Calculated properties

Calculations on monolayer PbGeSe2 in the SnS structure, Ge and Se on top, Pb and Se at the bottom (coherent polarization reversal at fixed lattice) with PBEsol (remark: not checked against measurements) yield an activation barrier for polarization switching of 54.48 meV per 4-atom cell.